HSE03 run on Ge2BiSb3Te8 (Cm), at 4.5 GPa finished: calculated energy band gap = 0.00 eV